DFT results

V2O5 [P4/n], (102) surface / r²SCAN / surface energy: 0.22 J/m²
cubic WAl₁₂ [Im-3, no. 204] / r²SCAN / density: 3.94 g/cm³ / energy above competing phases: 17 meV/atom / cohesive energy: 3.99 eV/atom / states at Fermi level: 0.27 per eV per atom [measured: density = 3.88 g/cm³ (cubic)]
orthorhombic Fe₃Co₅(112) surface [Cmmm, no. 65] / r²SCAN / surface energy: 2.77 J/m²
monoclinic AlZr₃GeSiSe₃ [Pm, no. 6] / r²SCAN / volume: 19.1 Å³ per atom
Cd₃Sc₂Ge₃O₁₂ garnet / r²SCAN / bulk modulus: 137 GPa
TiMo2Al5Si [C2] / r²SCAN / net moment: 0.08 μB per atom
tetragonal CsAgTe [P4/nmm, no. 129] / HSE06+D3 / energy of formation: -0.74 eV per atom
hexagonal TiTaN₂(10-10) surface [P6₃/mmc, no. 194] / r²SCAN / surface energy: 2.09 J/m²
orthorhombic Ba₂IrO₅ [Pnma, no. 62] / r²SCAN / volume: 15.1 Å³ per atom
Ba12Pd23B [P3m1] / r²SCAN / energy of formation: -0.59 eV per atom
monoclinic Ba₂SrTeO₆ [C2/m, no. 12] / DD-RSH-CAM / calculated band gap by DD-RSH-CAM: 7.12 eV
tetragonal WPtAg(001) surface [P4/nmm, no. 129] / learned potential, on a structure that it relaxed and DFT didn't / adsorption energy of CO by a learned potential, on a structure that it relaxed and DFT didn't: -0.21 eV
monoclinic Hf₂ZrTa₄N₈ [P2/m, no. 10] / GGA-PBEsol / shear modulus: 173 GPa / Young's modulus: 429 GPa
Ni6RuPt5 [Pmmm] / r²SCAN / density: 15.16 g/cm³ / energy above competing phases: 58 meV/atom / cohesive energy: 5.27 eV/atom / states at Fermi level: 1.00 per eV per atom
orthorhombic Sr₃SnTe₄ [Cmmm, no. 65], Na replacing Sr (Na_{Sr}) / the study of a defect (r2SCAN, against HSE06's band edges, with one trapped carrier's self-interaction removed) / defect's formation energy in mid-gap, under the growth that favours it: -0.27 eV
orthorhombic BaNi₂P₄(011) surface [Immm, no. 71], spin-restricted / r²SCAN / surface energy: 0.68 J/m²
monoclinic Ag₃Al₅S₉ [C2, no. 5] / DD-r2SCANH with spin-orbit coupling / calculated band gap: 3.57 eV
triclinic titanium(IV) oxide(10-1) surface [P-1, no. 2] / r²SCAN / surface energy: 0.52 J/m² [measured: TiO2 (rutile, P42/mnm): mean surface energy = 2.2 J/m² (calorimetry)]
HfZn [Pm-3m], (221) surface / r²SCAN / surface energy: 2.08 J/m²
orthorhombic TlIn₂O₃(OH)₃(010) surface [Pmn2₁, no. 31] / HSE06, as a correction to r2SCAN+rVV10 (remark: about 1.0 eV more on a face of like energy) / ionisation energy by HSE06 at the most stable face: 6.55 eV / electron affinity by HSE06: 3.80 eV
Na2B5C2N3 [C2/c] / r²SCAN / net moment: 0.00 μB per atom
monoclinic Bi₂AsS₂ [C2/m, no. 12] / r2SCAN+rVV10 / shear modulus: 23 GPa / Young's modulus: 57 GPa
tetragonal Sr₄As₂Se [I-42d, no. 122] / HSE06 / calculated least direct gap: 2.14 eV / calculated band gap with spin-orbit coupling: 2.05 eV
triclinic Ti₁₆V₇SiO₄₀ [P-1, no. 2] / r2SCAN+U / density: 4.39 g/cm³ / energy above competing phases: 34 meV/atom
GaHfSe3 [R3m] / r2SCAN+rVV10 / bulk modulus: 34 GPa
Ca8In2O11 [P-1], ion: Cu, by: interstitial, directions: 1 / r2SCAN (on a learned potential's structures, which DFT didn't relax again where its forces were small, with any size correction from that potential's own relaxations) / migration barrier for interstitial Cu along the easiest path: 3.15 eV
trigonal Ti₁₂Mo₄N₁₅ [P-3m1, no. 164] / r²SCAN / adsorption energy of H by r2SCAN: -0.99 eV
Ba3ZnV4(PO4)8 [P1] / r2SCAN+U / energy of formation: -2.68 eV per atom
orthorhombic W₃₅C₃₇ [Amm2, no. 38] / r²SCAN / energy of formation: -0.07 eV per atom
orthorhombic La₂TiO₅ / r²SCAN / depth of the self-trapped hole's level: 2.23 eV / hole self-trapping energy: 0.91 eV
monoclinic SrMn₁₅TeS₁₅ [Cm, no. 8] / HSE06 / energy of formation: -1.17 eV per atom
Li2AlB4 [R-3m] / r²SCAN / net moment: 0.00 μB per atom